Simulation summary

DFT (PBEsol) gives Al3In3P2N3Sb (space group Pmm2) a formation energy from the elements of -0.23 eV atom⁻¹.